Calculated properties

S2Ti (Fm-3m) by RPBE (remark: doubtful) -> electronic DOS in a window of about ±0.2 eV centered on the Fermi energy 0.913 states/eV per atom
NbO3Sr (Pm-3m), using the SrFeO3 cell parameters by LDA (VWN) (remark: doubtful) -> electronic DOS in a window of about ±0.2 eV centered on the Fermi energy 0.187 states/eV per atom
GeNiPt3Si3 (Pm), uniaxial strain ∥ [001]: +3% by GGA-PBEsol -> electronic DOS in a window of about ±0.2 eV centered on the Fermi energy 0.307 states/eV per atom, energy difference ΔE with respect to the unstrained lattice 6.993 meV atom⁻¹, σ (uniaxial, tension positive) 5.043 GPa
Se (Pbam) by LDA -> electronic DOS in a window of about ±0.2 eV centered on the Fermi energy 0.492 states/eV per atom
Li3Al2 (R-3m), +2.4% biaxial strain in the (11-20) plane by r²SCAN -> electronic DOS in a window of about ±0.2 eV centered on the Fermi energy 0.185 states/eV per atom, energy difference ΔE with respect to the unstrained lattice 5.018 meV atom⁻¹, direction-averaged in-plane stress σip (positive for tension) 2.285 GPa
AsRu (P6_3mc) by rSCAN -> electronic DOS in a window of about ±0.2 eV centered on the Fermi energy 0.567 states/eV per atom, mean Fermi speed 5.282 10⁵ m/s
rock-salt ZrN (Fm-3m), +1% biaxial strain in the (001) plane by r²SCAN -> electronic DOS in a window of about ±0.2 eV centered on the Fermi energy 0.332 states/eV per atom, mean Fermi speed 10.19 10⁵ m/s, energy difference ΔE with respect to the unstrained lattice 4.381 meV atom⁻¹, direction-averaged in-plane stress σip (positive for tension) 5.823 GPa
AsB2N (P-3m1) by GGA-PBEsol -> electronic DOS in a window of about ±0.2 eV centered on the Fermi energy 0.096 states/eV per atom
BaTaTe3 (P63/mmc), at 1.5 GPa by GGA-PBEsol -> electronic DOS in a window of about ±0.2 eV centered on the Fermi energy 0.427 states/eV per atom
GePb (F-43m), +1.5% (110) biaxial strain by WC -> electronic DOS in a window of about ±0.2 eV centered on the Fermi energy 0.216 states/eV per atom, mean Fermi speed 7.877 10⁵ m/s
Al2Ga (P-3m1) by MS2 -> electronic DOS in a window of about ±0.2 eV centered on the Fermi energy 0.382 states/eV per atom
Pt2Ni2SiGe3 (Pm) by GGA-PBEsol -> electronic DOS in a window of about ±0.2 eV centered on the Fermi energy 0.364 states/eV per atom